{"formula": "ScTiN2", "sg": "R-3m, #166", "xc": "DFT-PBEsol", "V/N [Å^3/atom]": 10}
{"formula": "Mn2Pd3", "sg": "Cmmm", "xc": "DFT-r2SCAN", "V/N [Å^3/atom]": 15}
{"formula": "GdCdIn2", "sg": "Cmcm, #63", "xc": "DFT-r2SCAN", "V/N [Å^3/atom]": 24}
{"formula": "spinel zinc gallate", "xc": "DFT-HSE06", "V/N [Å^3/atom]": 10}
{"formula": "C14 LuTc2", "xc": "r2SCAN+rVV10", "V/N [Å^3/atom]": 17}
{"formula": "TiV2", "sg": "I4/mmm, #139", "xc": "r2SCAN+rVV10", "V/N [Å^3/atom]": 15}
{"formula": "Ni4Pt5", "sg": "C2/m", "xc": "r2SCAN+rVV10", "V/N [Å^3/atom]": 13}
{"formula": "YPt8", "sg": "I4/mmm, #139", "xc": "DFT-r2SCAN", "V/N [Å^3/atom]": 16}